{"formula": "orthorhombic IrCo5", "sg": "Amm2, orthorhombic", "xc": "SevenNet-l3i5 (machine-learned potential)", "bulk modulus K [GPa]": 197}
{"formula": "Fe3AlB", "sg": "Pm-3m", "xc": "DFT-PBEsol", "bulk modulus K [GPa]": 207}
{"formula": "tetragonal Cd2MgTe3", "sg": "I-4m2, tetragonal", "xc": "DFT-PBEsol", "bulk modulus K [GPa]": 40}
{"formula": "HfSiC2", "sg": "P-4m2", "xc": "DFT-PBE", "bulk modulus K [GPa]": 167}